First-principles data

amorphous In-Zn mixed oxide with a molar In-to-Zn ratio of 5:1, In atom (bonded to 6 O and 1 H; to 6 O without the defect; 2.02 Å from the defect) at interstitial H (charge -1; as H on metal; nearest metals In at 1.9 Å, In at 2.0 Å, In at 2.2 Å, In at 3.2 Å and Zn at 3.3 Å) | LAK on r2SCAN geometries (remark: such values missed their lab check, which had only other elements; a learned potential made the glass; usually not the lowest form at this charge) | ¹¹⁵In quadrupolar coupling constant C_Q: -91 MHz
amorphous In-Ga-Zn oxide (In:Ga:Zn = 1:3:2), In atom (bonded to 4 O at 2.02 to 2.08 Å), defect-free, quenched sample 7 | LAK on r2SCAN geometries (remark: such values missed their lab check, which had only other elements; a learned potential made the glass) | ¹¹⁵In quadrupolar coupling constant C_Q: 105 MHz
amorphous InGaZnO4 (cooled at 3 K/ps), In atom (bonded to 5 O; 3.79 Å from the defect) at interstitial H (charge +1; as a hydroxyl; nearest metals Zn at 2.5 Å, Zn at 2.6 Å, In at 2.7 Å, Zn at 2.9 Å and Zn at 3.0 Å) | LAK on r2SCAN geometries (remark: such values missed their lab check, which had only other elements; a learned potential made the glass) | ¹¹⁵In quadrupolar coupling constant C_Q: -145 MHz
amorphous In-Zn oxide (In:Zn = 1:5), In atom (with a share of the trapped electrons; neighbours O at 2.19, 2.22, 2.26 and 2.26 Å; nearest metal Zn at 2.78 Å; 1.53 Å from the defect) at an O vacancy (charge 0; the missing O was bonded to 3 In and 2 Zn; nearest metals In at 1.5 Å, Zn at 2.2 Å, Zn at 2.3 Å, In at 2.6 Å and In at 2.6 Å) | HSE06 on r2SCAN geometries (remark: such values missed their lab check, which had only other elements; a learned potential made the glass; the sign means little, as η is near 1) | ¹¹⁵In quadrupolar coupling constant C_Q: -97 MHz | asymmetry parameter η of the electric field gradient tensor: 0.84
amorphous In-Ga-Zn-O (In:Ga:Zn = 2:1:1), In atom (bonded to 5 O at 2.11 to 2.25 Å), defect-free quenched configuration #7 | HSE06 on r2SCAN geometries (remark: such values missed their lab check, which had only other elements; a learned potential made the glass) | ¹¹⁵In quadrupolar coupling constant C_Q: -182 MHz
amorphous In-Ga-Zn-O (In:Ga:Zn = 4:1:1), In atom (bonded to 5 O at 2.06 to 2.40 Å), defect-free quenched configuration #3 | LAK on r2SCAN geometries (remark: such values missed their lab check, which had only other elements; a learned potential made the glass) | ¹¹⁵In quadrupolar coupling constant C_Q: -268 MHz
amorphous In-Ga-Zn-O (In:Ga:Zn = 3:1:1), In atom (bonded to 5 O; 3.76 Å from the defect) at an O vacancy holding two H (charge 0; as two H on metals; the missing O was bonded to 3 In; nearest metals In at 2.0 Å, In at 2.2 Å, In at 2.5 Å, Zn at 2.6 Å and In at 3.6 Å) | HSE06 on r2SCAN geometries (remark: such values missed their lab check, which had only other elements; a learned potential made the glass) | ¹¹⁵In quadrupolar coupling constant C_Q: 106 MHz
amorphous In-Ga-Zn-O (In:Ga:Zn = 10:1:1), In atom (bonded to 6 O; 3.32 Å from the defect) at interstitial H (charge -1; as a hydroxyl; nearest metals Zn at 2.5 Å, In at 2.6 Å, In at 2.6 Å, In at 3.0 Å and In at 3.3 Å) | r2SCAN meta-GGA (remark: such values missed their lab check, which had only other elements; a learned potential made the glass; it may ionize in a larger cell; metals trap two of the electrons, and in HSE06 such forms are almost never as stable as charge +1; the sign means little, as η is near 1) | ¹¹⁵In quadrupolar coupling constant C_Q: 196 MHz | asymmetry parameter η of the electric field gradient tensor: 0.91